r2SCAN+rVV10//rev-vdW-DF2 run on *CH2C → *CH2 + *C on C49-TiSi2(021) (Si-terminated, cell axes a < c < b) (remark: the same calculation in rev-vdW-DF2 missed its lab check) finished: forward activation barrier from the adsorbed reactant = 1.03 eV
r2SCAN+rVV10 run on Y-doped wurtzite AlN with Y on 16.7% of cation sites, (0001) film, equibiaxial strain +1%, one SQS realization (Al40Y8N48), lowest unconstrained path found for polarization switching in 48 f.u. finished: transition-state volume per cation = 23.34 Å3, c/a at the transition state = 1.561, computed band gap (at the transition state) = 3.37 eV
DFT-LDA run on undoped tetragonal ZrO2 (P42/nmc) with charge-uncompensated vacancies on 4.69% of O sites, variable-cell relaxation to zero stress, Zr32O61 supercell (remark: the same calculation in r2SCAN+rVV10 missed its lab check) finished: direction-averaged clamped-strain static permittivity = 40.7, lowest principal static dielectric constant at constant strain = 20.9, intermediate principal value of the clamped static dielectric tensor = 49.8, largest principal static relative permittivity ε^S = 51.5
DFT (PBEsol) run on Pca2₁ ZrO2 with 6.25% Mg on cation sites, compensated by vacancies on 3.12% of O sites, (111) film, biaxial strain ε = 0%, one quasi-random cation arrangement in a Zr30Mg2O62 cell (remark: not checked against measurements) finished: a lattice parameter = 5.221 Å, unit-cell parameter b = 5.036 Å, lattice constant c = 5.091 Å
rev-vdW-DF2 run on Ni(CH2CHCH)Cp adsorbed on Si-terminated NiSi2(111) (remark: this method missed its lab check) finished: ΔE_f (vs. Ni(s), CH4(g), H2(g)) = 7.94 eV
B3LYP-D4/C-PCM run on the second transition state in the aqueous cleavage of the Si-O bond of SiF3-OSiH3 (a cluster model of SiO2) by water, 3 further explicit waters, in pure water, associative path; at this point: H transfer finished: Si-O bond distance (bond to the leaving group) = 1.652 Å, modulus of the imaginary frequency ω_i = 432 1/cm
HSE06 on r2SCAN geometries run on amorphous-phase InGaZnO4, O atom (neighbours Ga at 1.85 Å (which has 4 O), Ga at 1.85 Å (3 O), In at 2.14 Å (5 O); 2.66 Å from the defect) at an O vacancy (charge +1; the missing O was bonded to 1 In, 1 Ga and 1 Zn; nearest metals Zn at 1.9 Å, Ga at 2.0 Å, In at 2.6 Å, Ga at 2.6 Å and In at 2.9 Å) (remark: a learned potential made the glass; it may ionize in a larger cell; this form is never the stable one in HSE06) finished: s-channel spin population in the atom's projector augmented-wave sphere = 0.006 electrons, n_p↑ − n_p↓ within the atomic PAW sphere = 0.047 electrons
r2SCAN meta-GGA run on P42/nmc tetragonal HfO2, Gd on 12.5% of cation sites, compensating O vacancies on 3.12% of O sites, cell and ions relaxed to zero stress, single Hf28Gd4O62 SQS cell (remark: the same calculation in r2SCAN+rVV10 missed its lab check; the tetragonal cell is distorted, and is tetragonal only on average) finished: E − E_Pca2_1 = -10.7 meV per formula unit